DFT results

Crystal & Space group & Theory & Result \\
\hline
Zr4BiSbAs2 & P-6m2 & DFT-r2SCAN & states at the Fermi level per eV per atom of its element (Zr 4d) 0.50; states at the Fermi level per eV per atom of its element (Bi 6s) 0.006; states at the Fermi level per eV per atom of its element (Bi 6p) 0.043; states at the Fermi level per eV per atom of its element (Sb 5s) 0.004; states at the Fermi level per eV per atom of its element (Sb 5p) 0.037; states at the Fermi level per eV per atom of its element (As 4s) 0.001 \\
ScHf3Fe8 & R3m & DFT-r2SCAN & volume 14.5 Å³ per atom \\
Cs3SnPSe7 & P-1 & r²SCAN+rVV10 & elastic constant (C45) -1.1 GPa; elastic constant (C46) 0.7 GPa; elastic constant (C56) 0.9 GPa \\
Pd2Pt3Al2 & C2/m & DFT-r2SCAN & states at the Fermi level per eV per atom of its element (Pd 4d) 0.33; states at the Fermi level per eV per atom of its element (Pt 5d) 0.49; states at the Fermi level per eV per atom of its element (Al 3p) 0.31 \\
Li3Tm3ZrSe8 & R-3m & DFT-r2SCAN & electron density of states mass 0.88 m_e; effective density of conduction states at 300 K 2.1e+19 per cm³; distance to the next conduction band 0.02 eV; hole mass 0.82 m_e; hole density of states mass 2.7 m_e; effective density of valence states at 300 K 1.1e+20 per cm³ \\
Na4TaN3 & Ibca & DFT-r2SCAN & field gradient Vzz (Ta) 8.36 ×10²¹ V/m²; field gradient's asymmetry (Ta) 0.77; quadrupole coupling size (Ta) 641 MHz; highest NQR line (Ta) 129 MHz \\
YIn2 & I41/amd & DFT-r2SCAN & reflectance (450 nm) 60 %; reflectance (550 nm) 63 %; reflectance (633 nm) 64 %; reflectance (650 nm) 65 % \\
Sc4InAlN2 & P-6m2 & DFT-r2SCAN & absorption of a small sphere in water (400 to 700 nm) 22 μm²/μm³; absorption of a small sphere in water (700 to 1350 nm) 6.9 μm²/μm³ \\
BaNd2O4 & Pnma & DFT-r2SCAN & bulk over shear modulus 2.01; longitudinal sound speed 5.00 km/s; transverse sound speed 2.74 km/s; mean sound speed 3.05 km/s; Debye temperature 352 K; minimum lattice thermal conductivity 0.87 W/(m K) \\
Y6SbTe2Se3 & C2/m & r²SCAN+rVV10 & colour CIELAB (L*) 58; colour CIELAB (a*) 10; colour CIELAB (b*) 6; colour CIELAB (C*) 12 \\
CuHgSeCl & Pbam & DFT-r2SCAN & hydrostatic bulk modulus 34.5 GPa \\
Sr3MoO6 & P21/c & DFT-r2SCAN & bulk over shear modulus 2.23; longitudinal sound speed 6.00 km/s; transverse sound speed 3.18 km/s; mean sound speed 3.55 km/s; Debye temperature 432 K; minimum lattice thermal conductivity 1.1 W/(m K) \\
YMg2Pd9 & P4/mmm & DFT-r2SCAN & plasma frequency 4.33 eV; rms Fermi velocity 3.50 ×10⁵ m/s; resistivity times mean free path 11.5 ×10⁻¹⁶ Ω m²; lowest plasma frequency 4.00 eV; highest plasma frequency 4.48 eV; resistivity times mean free path along best axis 11.0 ×10⁻¹⁶ Ω m² \\
CaPd4Sn12 & Im-3 & DFT-r2SCAN & volume 24.9 Å³ per atom \\
BiZnO2F & P21/m & r²SCAN+rVV10 & computed band gap 3.36 eV \\
Ta5RuRh4 & P4/mmm & DFT-r2SCAN & mean Bader basin volume (Ta) 13.8 Å³; mean Bader basin volume (Ru) 17.1 Å³; mean Bader basin volume (Rh) 17.7 Å³ \\
K3Ag3Ta2Se8 & C2/c & r²SCAN+rVV10 & energy above hull 0.0 meV/atom; cohesive energy 4.06 eV/atom; density 5.04 g/cm³; formation energy with spin-orbit coupling -0.903 eV/atom \\
Sc4CuAl12 & Im-3m & DFT-r2SCAN & permittivity at 633 nm (ε1) -1.2; permittivity at 633 nm (ε2) 31 \\
V3RuIr6 & P21/m & DFT-r2SCAN & resistivity times mean free path along worst axis 21.2 ×10⁻¹⁶ Ω m²; spin polarisation of current 4 % \\
GaAlS3 & P21/m & r²SCAN+rVV10 & nearest neighbours (Ga–S) 2.19 Å; nearest neighbours (Al–S) 2.31 Å \\
ScHfAu6 & Pmm2 & DFT-r2SCAN & electrons per atom (filled shells, Sc 3d) 1.9; band centre from the Fermi level (filled shells, Sc 3d) -2.87 eV; electrons per atom (filled shells, Hf 5d) 3.1; band centre from the Fermi level (filled shells, Hf 5d) -3.27 eV; electrons per atom (filled shells, Au 5d) 9.6; band centre from the Fermi level (filled shells, Au 5d) -4.99 eV \\
NaFeCmWO6 & P21 & r²SCAN+U & nearest neighbours (W–O) 1.81 Å; nearest neighbours (Fe–O) 2.05 Å; nearest neighbours (Na–O) 2.32 Å; nearest neighbours (Cm–O) 2.33 Å \\
C4H5EuN2O7S & P21/c & r²SCAN+rVV10 & electrons per atom (filled shells, O 2p) 4.8; band centre from the Fermi level (filled shells, O 2p) -3.56 eV; electrons per atom (filled shells, N 2p) 3.6; band centre from the Fermi level (filled shells, N 2p) -5.14 eV; electrons per atom (filled shells, H 1s) 0.5; band centre from the Fermi level (filled shells, H 1s) -7.30 eV \\
La2MgRh4Ge3 & P-4m2 & DFT-r2SCAN & electrons per atom (filled shells, Ge 4s) 1.4; band centre from the Fermi level (filled shells, Ge 4s) -9.21 eV; electrons per atom (filled shells, Ge 4p) 2.8; band centre from the Fermi level (filled shells, Ge 4p) -3.42 eV \\